Formula & Symmetry & Case & Functional & Remark & Result \\
\hline
Sc$_{4}$Sb$_{2}$SiP & P$\bar{3}$m1, #164 & - & GGA-PBEsol & - & wavenumber of the lowest-lying optical phonon at the Brillouin zone centre (negative if imaginary) 75.22 cm^-1 \\
RuCo2GeSi2 & Amm2 & +2% uniaxial strain along [001], other dimensions held & HSE & - & calculated energy band gap 0.00 eV \\
Li$_{3}$Cu$_{7}$ & C2/m, #12 & constrained to the Au$_{3}$Cu$_{7}$ lattice & vdW-DF & - & calculated energy band gap 0.00 eV \\
SnGe$_{2}$SiSe$_{8}$ & P$\bar{4}$, #81 & (100) in-plane biaxial strain of +0.5% & r²SCAN & - & V/N 29.0 Å³/atom \\
GaAsAl$_{4}$N$_{2}$P$_{4}$ & Cm, #8 & - & SCAN+rVV10 & doubtful: it includes the strain energy of another functional's geometry & formation energy -0.58 eV atom⁻¹ \\
CaCrO$_{2}$ & P4/mmm, #123 & constrained to the CaCuO$_{2}$ lattice & PBEsol+DMFT & - & calculated energy band gap 1.48 eV \\
Sn$_{2}$H$_{6}$Cl$_{5}$SeTa & Cmc2$_{1}$, #36 & - & PBEsol0+SOC & - & calculated smallest direct gap 4.034 eV \\
Sc$_{2}$AsSb & R$\bar{3}$m, #166 & (10$\bar{1}$0) in-plane biaxial strain of +1.5% & mBEEF & - & V/N 23.3 Å³/atom \\
Cu$_{5}$Ag$_{4}$ & I4/m, #87 & - & EAM (force field) & - & V/N 14.7 Å³/atom \\
BaZn$_{2}$As$_{2}$ & P$\bar{3}$m1, #164 & (0001) in-plane biaxial strain of +1% & GGA-PBEsol & - & energy at which optical absorption first reaches 10 per micrometre 1.326 eV; reflectance R at λ = 589 nm 41.39 %; real refractive index (589 nm) 3.803; optical extinction coefficient at a wavelength of 589 nm 1.699; real refractive index (193 nm) 0.969; optical extinction coefficient at a wavelength of 193 nm 2.200 \\
Pt$_{5}$NiAs & P4/mmm, #123 & - & optB88-vdW & - & net magnetic moment μ 0.00 μ_B/atom \\
Rb$_{2}$CdPbTe$_{4}$ & I$\bar{4}$2m, #121 & - & HSE & - & calculated smallest direct gap 1.216 eV; orientationally averaged effective hole mass (harmonic average) 0.727 m_e \\
KH2PO3Se & Cm & +3.6% shear strain between [100] and [010] & PBEsol+D3(BJ) & - & calculated smallest direct gap 3.913 eV \\
RhNi$_{2}$Cu$_{2}$Al$_{5}$ & P4mm, #99 & (001) in-plane biaxial strain of +1% & GGA-PBEsol & doubtful & strain energy 1.327 meV atom⁻¹ \\
MgY$_{2}$Pd$_{3}$ & P4/mmm, #123 & - & OFR2 & doubtful: the k-mesh, or the interpolation on it, may be too coarse & average DOS within approximately ±0.2 eV of the Fermi level 0.464 states/eV per atom \\
Zn$_{2}$InSb$_{2}$ & P$\bar{3}$m1, #164 & - & HSE & - & calculated energy band gap 0.00 eV \\